Q: What does RPBE-D3//r²SCAN+rVV10 give for RuO₄ on the clean wurtzite ZnO(101̄0) surface (associative (non-dissociative) adsorption at 0.75 nm⁻²) (remark: not checked against measurements; the gap nearly closes, so it's sensitive to the cell and method)?
A: The adsorption energy, defined as E(adsorbate/surface) − E(surface) − E(free adsorbate) is -1.16 eV.

Q: What does RPBE//r²SCAN+rVV10 give for the reaction OH(surface) + 1/2 F2(g) → F(surface) + 1/2 O2(g) + 1/2 H2(g) on α-quartz SiO2(10-10) with 7.6 vicinal silanols per nm², after replacing 2.3 OH per nm² by F (periodic surface cell, 1.31 nm² in area) (remark: not checked against measurements)?
A: The coverage-averaged reaction energy, 0 → this coverage is -0.59 eV.

Q: What does r²SCAN+rVV10 give for isolated Cu_ad on Au(111) (biaxial tension, ε = 3%)?
A: The nearest-neighbor Au distance at the lowest-energy site is 2.48 angstrom, the h_ad at the global-minimum site (zero at the clean surface's outermost atom) is 1.59 angstrom, the Bader charge at the preferred adsorption site is 0.29 e, the absolute Hirshfeld spin moment of the adatom at its most stable site is 0.00 μ_B and the hcp-hollow energy minus fcc-hollow energy is 0.041 eV.

Q: What does DFT-r2SCAN give for Cu on Ga's site next to Si on Ga's site in zinc-blende GaAs [F-43m] (charge -1, Cs symmetry, local vibrational mode: the 3rd highest of 3)?
A: The proportion of the vibrational mode's kinetic energy localised on the silicon of the defect is 0.81, the mode kinetic energy fraction on As at 2.41 Å from the defect Si atom (higher value of 2 such neighbors) is 0.08, the KE(As)/KE(mode) for As at 2.41 Å from defect Si (lower ratio of 2 such atoms) is 0.07 and the displacement angle θ relative to ⟨110⟩ (defect Si) is 1 deg.